Computed values

Cu(BF4)F in C2/c by HSE06, on the structure from r²SCAN+U+rVV10 -> ε_inf 2.00
monoclinic In3AsTe3 in Cm by r²SCAN+rVV10 -> B_0 33 GPa
trigonal HfLuPO2 in P3m1 by r²SCAN+rVV10 -> shear modulus μ 95 GPa, tensile modulus 239 GPa
orthorhombic Zn2MgS3 in Imm2 by r²SCAN+rVV10 -> ρ 3.41 g/cm^3, E_hull (compound itself excluded from the hull) 31 meV per atom, cohesive energy of the solid 3.59 eV/atom
monoclinic copper niobate in P2_1/c by HSE06, on the structure from r²SCAN+U -> ε_inf 4.97
cubic TaAu3Te4 in P-43m, temperature: 600, bands: hse06, carriers: electrons, doping: 19 by strained cells' levels (r²SCAN, without spin-orbit coupling) -> electron deformation potential 0.9 eV
rhombohedral CoFe3U2 in R-3m by r²SCAN -> width of the hyperbolic energy window 0.00 eV, metric chroma (C*) 1, CIELAB L* 81, CIELAB red–green component 1, CIELAB yellow-blue coordinate b* 1, plasma energy (minimum over polarisation directions) 3.21 eV
monoclinic AlZnNOF6 in C2/m by a learned potential, harmonic, on a structure that the potential relaxed and DFT didn't -> lowest Γ-point optical phonon frequency from a machine-learned potential (negative if imaginary) 39 1/cm, highest zone-centre mode wavenumber from an ML force field neglecting LO/TO splitting 2333 1/cm, lowest vibrational wavenumber among modes that double the unit cell (machine-learned force field, negative when imaginary) -39 1/cm, most negative phonon frequency (MLIP, 0 if no imaginary modes) -39 1/cm, highest phonon wavenumber calculated with a machine-learning force field 2338 1/cm
tetragonal TiCaLi2O4 in I-42m by MPB, on r²SCAN with the gap of HSE06 -> shortest anomalous-dispersion wavelength λ_min of a waveguide 632 nm
(20-1)-oriented monoclinic Ba2Te7O16 surface in C2 by r²SCAN -> E_vac − E_VBM 6.2 eV
tetragonal TaAuCu2Te4 in P-42m, temperature: 300 by derived from AMSET without the carriers' screening of phonons (r²SCAN's bands fitted to HSE06's, with spin-orbit coupling), and from the phonons' Boltzmann equation (r²SCAN+rVV10) -> figure of merit zT at 900 K and optimal electron doping, with κ_l scaled from its 300 K value 1.31
CuZn2S2I in P3m1 by HSE -> calculated lowest direct bandgap 2.05 eV